With GGA-PBE, we obtain for Sn3GeSi2N8 (Pm) (+1% biaxial strain in the (001) plane) a strain energy Es of 1.798 meV/atom and a mean biaxial stress (tension positive) of 2.182 GPa.

Calculations on ZrSSe (P3m1) (+2.4% uniaxial strain along [11-20]) with optB88-vdW yield a strain energy Es of 4.801 meV/atom and a uniaxial stress (tension positive) of 2.604 GPa.

With rev-vdW-DF2, we obtain for Mo₄STe₇ (Cm, no. 8) ((001) in-plane biaxial strain of -1.5%) a strain energy Es of 3.703 meV/atom and a mean biaxial stress (tension positive) of -1.577 GPa.

Calculations on the potassium selenide K₂Se₃ (Cmc2₁, no. 36) ((010) in-plane biaxial strain of -2%) with DFT-LDA yield a strain energy Es of 3.790 meV/atom and a mean biaxial stress (tension positive) of -1.124 GPa.

Calculations on the titanium oxide TiO₂ (P6₂22, no. 180) (+3% shear deformation between [11̄00] and [112̄0]) with Buckingham (force field) yield a strain energy Es of 0.757 meV/atom and a shear stress component of 0.378 GPa.

With PET-OMat-S (machine-learned potential), we obtain for CHfN₃Ti₃ (Amm2, no. 38) (ε_biax = +2.25% in the (100) plane, all other strains zero) a strain energy Es of 18.88 meV/atom and a mean biaxial stress (tension positive) of 12.45 GPa.

Calculations on Ge₂MgO₇Sr₂ melilite (-0.5% [001] uniaxial strain) with PET-MAD-S 1.6 (machine-learned potential) yield a strain energy Es of 0.134 meV/atom and a uniaxial stress (tension positive) of -0.567 GPa.

Calculations on Ni2CuSn (Amm2) (+2.25% shear strain between [010] and [001]) with PET-OMat-S (machine-learned potential) yield a strain energy Es of 1.002 meV/atom and a shear stress component of 1.069 GPa.